Simulation summary

The reaction AsH3(g) → AsH2* + H* (dissociative adsorption; AsH2 goes to the Si atom and H to the Ge atom) at the two atoms of one dimer (bare Si and bare Ge) on clean Si₀.₅Ge₀.₅(001)-(2×1) surface, pseudomorphically strained to Si (−2.0% strain) (2.36 nm² cell) was studied in r2SCAN+rVV10 (remark: one random arrangement of the alloy), where its R(As-Si) in the transition-state geometry, new bond equals 2.39 Å, its R(H-Ge) in the transition-state geometry, new bond equals 2.03 Å, its TS bond length of the As–H bond that is cleaved equals 1.69 Å and its minimum possible magnitude of the imaginary frequency at the saddle point equals 846 cm-1.